At the DFT-r2SCAN level, Sr$_{2}$SnSe$_{3}$F$_{2}$ (space group No. 62) shows an average Bader volume of Sr of 17.9 Å^3, an average Bader volume of Sn of 18.9 Å^3, an average Bader volume of Se of 33.5 Å^3 and an average Bader volume of F of 14.4 Å^3.
According to r2SCAN+U+rVV10, TlCu(CO$_{3}$)(OH) (space group No. 176) has an average Bader volume of Tl of 31.6 Å^3, an average Bader volume of Cu of 9.3 Å^3, an average Bader volume of H of 2.9 Å^3, an average Bader volume of C of 3.4 Å^3 and an average Bader volume of O of 13.4 Å^3.
At the DFT-r2SCAN level, Ni$_{2}$RhZn$_{4}$ (space group No. 139) shows an average Bader volume of Ni of 13.1 Å^3, an average Bader volume of Rh of 17.1 Å^3 and an average Bader volume of Zn of 12.9 Å^3.
At the DFT-r2SCAN level, Mo$_{2}$CoB$_{2}$ (space group No. 71) shows an average Bader volume of Mo of 12.3 Å^3, an average Bader volume of Co of 10.1 Å^3 and an average Bader volume of B of 8.0 Å^3.
According to DFT-r2SCAN, CePt$_{5}$Sb (space group No. 2) has an average Bader volume of Ce of 18.6 Å^3, an average Bader volume of Pt of 18.8 Å^3 and an average Bader volume of Sb of 17.4 Å^3.
According to DFT-r2SCAN, LaAuAl$_{4}$Ge$_{2}$ (space group No. 166) has an average Bader volume of La of 23.4 Å^3, an average Bader volume of Au of 39.4 Å^3, an average Bader volume of Al of 8.6 Å^3 and an average Bader volume of Ge of 34.7 Å^3.
At the r2SCAN+rVV10 level, Cs$_{2}$Hg$_{3}$Ge$_{2}$S$_{8}$ (space group No. 2) shows an average Bader volume of Cs of 38.0 Å^3, an average Bader volume of Hg of 25.1 Å^3, an average Bader volume of Ge of 12.6 Å^3 and an average Bader volume of S of 30.0 Å^3.
At the r2SCAN+rVV10 level, C12H21F2NO3S (space group P21) shows an average Bader volume of C of 8.6 Å^3, an average Bader volume of H of 6.5 Å^3, an average Bader volume of O of 17.0 Å^3, an average Bader volume of N of 12.6 Å^3, an average Bader volume of S of 16.2 Å^3 and an average Bader volume of F of 14.8 Å^3.
At the DFT-r2SCAN level, Sc$_{2}$HfCu$_{4}$Si$_{4}$ (space group No. 71) shows an average Bader volume of Sc of 10.5 Å^3, an average Bader volume of Hf of 14.8 Å^3, an average Bader volume of Cu of 13.5 Å^3 and an average Bader volume of Si of 18.0 Å^3.
At the DFT-r2SCAN level, Rb2BaP2O6 (space group C2/m) shows an average Bader volume of Rb of 26.0 Å^3, an average Bader volume of Ba of 25.1 Å^3, an average Bader volume of P of 5.5 Å^3 and an average Bader volume of O of 18.3 Å^3.
According to DFT-r2SCAN, ScMn$_{4}$Al$_{8}$ (space group No. 139) has an average Bader volume of Sc of 12.0 Å^3, an average Bader volume of Mn of 19.3 Å^3 and an average Bader volume of Al of 13.2 Å^3.
According to DFT-r2SCAN, Ca3CuRhO6 (space group C2/c) has an average Bader volume of Ca of 11.5 Å^3, an average Bader volume of Cu of 11.0 Å^3, an average Bader volume of Rh of 10.3 Å^3 and an average Bader volume of O of 12.9 Å^3.